clean In0.5Ga0.5As(110), surface Ga atom (bonded to 3 As, and to O of the adsorbate; 2.6 Å below the adsorbate-free surface's top heavy atom) beside intact adsorbed O2, areal coverage of 0.69 per square nanometer
functional: r²SCAN ΔSCF on r²SCAN+rVV10 geometries
remark: its lab check passed, but had no case like this; the alloy is an ordered stand-in; a bond of the surface opens
core-level Ga 2p3/2 binding-energy shift (relative to the substrate's own line): 0.12 eV
initial-state part of the Ga 2p3/2 shift (relative to the substrate's own line): -0.13 eV
final-state (screening) part of the Ga 2p3/2 shift (relative to the substrate's own line): 0.25 eV

clean GaAs(110), surface Ga atom (bonded to 3 As, and to N of the adsorbate; 0.2 Å below the adsorbate-free surface's top heavy atom) beside intact adsorbed SiH(NMe2)3, areal coverage of 0.74 per square nanometer
functional: PBEsol ΔSCF on r²SCAN+rVV10 geometries
remark: its lab check passed, but had no case like this
core-level Ga 2p3/2 binding-energy shift (relative to the substrate's own line): 0.06 eV

clean GaN(10-10), surface Ga atom (bonded to 3 N, and to Cl of the adsorbate; 0.1 Å below the adsorbate-free surface's top heavy atom) beside reacted AlMe2Cl (split into CH3AlCl (on Ga and N) and CH3 (on Ga)), areal coverage of 1.01 per square nanometer
functional: HSE06 ΔSCF on r²SCAN+rVV10 geometries
remark: its lab check passed, but had no case like this; other products may be lower
core-level Ga 2p3/2 binding-energy shift (relative to the substrate's own line): 0.55 eV

β-Ga2O3 (010) surface without adsorbates, surface Ga atom (bonded to 3 O, and to Cl of the adsorbate; 0.2 Å below the adsorbate-free surface's top heavy atom) beside reacted AlMe2Cl (split into CH3AlCl (on Ga and O) and CH3 (on Ga)), areal coverage of 0.73 per square nanometer
functional: HSE06 ΔSCF on r²SCAN+rVV10 geometries
remark: its lab check passed, but had no case like this; the surface is metastable, as it has a lower form; other products may be lower
core-level Ga 2p3/2 binding-energy shift (relative to the substrate's own line): 0.11 eV

surface-hydroxylated (0001) α-Al2O3 (areal density of bridging OH = 15.3 nm⁻²), Ga atom (bonded to 3 Br, and to O of the surface) of intact adsorbed GaBr3, areal coverage of 0.73 per square nanometer
functional: HSE06 ΔSCF on r²SCAN+rVV10 geometries
remark: not checked against measurements
core-level Ga 2p3/2 binding-energy shift (relative to Ga bonded to 3 Br in gaseous GaBr3): -2.69 eV

β-Si3N4(10-10) surface with 4.5 NH2 and 4.5 NH groups per nm², Ga atom (bonded to 3 C, and to N of the surface) of intact adsorbed GaMe3, areal coverage of 0.76 per square nanometer
functional: r²SCAN ΔSCF on r²SCAN+rVV10 geometries
remark: not checked against measurements
core-level Ga 2p3/2 binding-energy shift (relative to Ga bonded to 3 C in gaseous GaMe3): -2.74 eV
initial-state part of the Ga 2p3/2 shift (relative to Ga bonded to 3 C in gaseous GaMe3): -1.54 eV
final-state (screening) part of the Ga 2p3/2 shift (relative to Ga bonded to 3 C in gaseous GaMe3): -1.20 eV

OH-terminated amorphous InGaZnO4 (6.9 OH nm⁻²), surface Ga atom (bonded to 3 O, and to N of the adsorbate; 1.2 Å below the adsorbate-free surface's top heavy atom) beside intact adsorbed Ga(NMe2)3, areal coverage of 0.86 per square nanometer
functional: HSE06 ΔSCF on r²SCAN+rVV10 geometries
remark: its lab check passed, but had no case like this; one small patch, and a learned potential made the glass; the surface is metastable, as it has a lower form; a bond of the surface opens
core-level Ga 2p3/2 binding-energy shift (relative to the substrate's own line): 0.48 eV